| Crystal | Case | Theory | Remark | ε(0/-2) − E_VBM, a-Al2O3 [eV] |
|---|---|---|---|---|
| oxygen interstitial close to the amorphous Al2O3/amorphous SiO2 interface | interface 1, 3.4 Å into a-Al2O3, charge +1: bonded to 1 O + 1 Si, charge -2: bonded to 2 Si | r²SCAN | one site in one model; includes a wider rearrangement of the stack; the defect moves or rebonds away from this site; not converged with the cell's size; an unsure charge correction; the same calculation in HSE06 missed its lab check | 0.57 |